TiAu2Cu (#123) by PET-OMat-S (machine-learned potential) → enthalpy of formation -0.27 eV atom⁻¹
ordered GaTe0.5Se0.5 (#6) by rVV10 → enthalpy of formation -0.43 eV atom⁻¹